Calculated properties

Q: What does PBEsol give for the (11-20) surface of TaNbC2 [P-6m2] (9.1 Å film)?
A: The avg. NN distance rNN is 2.151 angstrom, the vertical distance between the film's topmost and bottommost nuclei is 7.459 angstrom and the minimum atomic pair distance r_min is 2.023 angstrom.

Task: estimate the PBE+D3(BJ) result for a neutral Se-on-In antisite (site 3 of 4) in In4Se3S [P3m1] (32-atom cell) (remark: doubtful: the moment doesn't fit the electron count, so bands are partly filled on this k-mesh).
Answer: net μ_spin per cell 0.778 Bohr magnetons and highest spin moment of any atom 0.178 Bohr magnetons

Task: estimate the PBEsol result for Mn1 S1 (110) [Fm-3m, No. 225] (t_film = 8.5 Å).
Answer: density of states within about 0.2 eV of the Fermi energy 0.727 states/eV per atom, spin polarization ratio near the Fermi energy -44.24 % and highest spin moment of any atom 4.040 Bohr magnetons

Q: What does r2SCAN+D3(BJ) give for rutile-type MgH₂ (100) (t_film = 9.0 Å) (remark: doubtful: it includes the strain energy of another functional's geometry)?
A: The E_surf is 0.78 J/m².

Q: What does LDA give for the (110) surface of MnCoNi2 [Pmmm] (5.9 Å film) (remark: not the ground state)?
A: The calculated band gap is 0.00 eV.

Task: estimate the PBE result for carbon-site phosphorus (PC) (4-fold site) in C2 Si1 W1 [P6₃mc, No. 186] (sublattice concentration 1/16).
Answer: lattice constant a 3.119 angstrom, cell parameter along the c axis 11.46 angstrom, avg. dopant–NN distance (4 neighbors) 2.361 angstrom and volume change per atom 2.397 %

Task: estimate the TPSS result for carbon-site gallium (GaC) (site 2 of 2) in C3 Ge1 O8 [C2, No. 5] (sublattice concentration 1/6) (remark: doubtful: it includes the strain energy of another functional's geometry).
Answer: energy of substitution -2.14 eV

Q: What does PBEsol give for Ag1 Cu1 Sn1 (001) [I4/mmm, No. 139] (t_film = 6.4 Å)?
A: The WF is 4.04 eV.

Q: What does PBEsol give for B2 N1 P1 (11-20) [P3m1, No. 156] (t_film = 5.8 Å)?
A: The avg. NN distance rNN is 1.567 angstrom, the vertical distance between the film's topmost and bottommost nuclei is 5.395 angstrom and the minimum atomic pair distance r_min is 1.443 angstrom.

Task: estimate the r2SCAN+D3(BJ)-ATM result for Ga2 N1 P1 [P3m1, No. 156].
Answer: density of states within about 0.4 eV of the Fermi energy 0.054 states/eV per atom

Task: estimate the PBE+D3(BJ) result for the (0001) surface of β-Si3N4 [P63/m] (7.3 Å film).
Answer: calculated minimum direct band gap 1.806 eV
As measured, bulk Si3N4 (γ, spinel, Fd-3m) has a band gap of 5.05 eV.

Q: What does PBE+D3(BJ) give for a neutral H interstitial in demicheleite-(Cl) (BiSCl) [Pnma] (24-atom cell)?
A: The largest displacement magnitude among host-lattice atoms is 0.484 angstrom.